Calculated properties

Within DFT-HSE06, the Sc2VC2(010) surface (C2/c, no. 15) (4.8-Å-thick slab) is found to have an electronic density of states near the Fermi level (within about 0.2 eV) of 0.670 states/eV per atom.
Ag_Pd (site 3 of 3) in Y3Pd2Cu (P-3m1, no. 164) (substituted fraction x = 1/12) was studied in DFT-r2SCAN, where its unit-cell edge length a equals 4.942 Å, its length of lattice vector c equals 12.12 Å, its average distance from the dopant site to its 8 nearest neighbors equals 3.076 Å and its volume change per atom equals 0.593 %.
the Zr5FePt2(100) surface (Pbam, no. 55) (10.7-Å-thick slab) was studied in N12, where its E_vac − EF equals 2.82 eV.
V_La× (site 1 of 2) in La2PdSb2 (P6_3mc, no. 186) (supercell of 40 atoms) was studied in HISS, where its electronic density of states near the Fermi level (within about 0.4 eV) equals 0.254 states/eV per atom.